DFT results

Calculations on α-IrLi2O3 with r2SCAN yield a min. internuclear distance of 1.979 Å.
With PBEsol, we obtain for O6Pb2RuSr (P21/c, No. 14) a min. internuclear distance of 1.929 Å.
With HSE06, we obtain for Ca2CrNbO6 (P21/c, No. 14) (remark: not the ground state) a min. internuclear distance of 1.969 Å.
With PBEsol, we obtain for CaLaAgTe3 (P21/m) a min. internuclear distance of 2.801 Å.
Calculations on F6In2Ti (C2/m, No. 12) with PBEsol yield a min. internuclear distance of 1.865 Å.
With r2SCAN, we obtain for Hf2PtAu (P21/m) a min. internuclear distance of 2.741 Å.
With PBEsol, we obtain for a (010)-oriented Rh3V2 surface (Immm, No. 71) (thickness t = 3.6 Å) (remark: doubtful: the cells may differ in a second way, such as a distortion that only some of them made, so their differences needn't come from the stated change) a min. internuclear distance of 2.215 Å.
Calculations on Cs2CaCd2S4 (C2/m) with HSE06 yield a min. internuclear distance of 2.469 Å.
Calculations on HfTa2Nb2C5 (C2/m) with r2SCAN yield a min. internuclear distance of 2.221 Å.
Calculations on ScTaO4 (P21) with r2SCAN yield a min. internuclear distance of 1.950 Å.
With r2SCAN, we obtain for AgCu4 (C2/m, No. 12) a min. internuclear distance of 2.518 Å.
Calculations on Ca2Pd6Ga (C2/m) with r2SCAN yield a min. internuclear distance of 2.456 Å.
With HSE06, we obtain for ordered In0.6Al0.4As0.2Sb0.8 (C2, No. 5) a min. internuclear distance of 2.492 Å.
Calculations on C2MoN2Zr3 (Cm, No. 8) with r2SCAN yield a min. internuclear distance of 2.149 Å.
Calculations on PdPtZn4 (C2/m, No. 12) with r2SCAN yield a min. internuclear distance of 2.670 Å.
With r2SCAN, we obtain for B5P2AsSb2 (C2) a min. internuclear distance of 1.967 Å.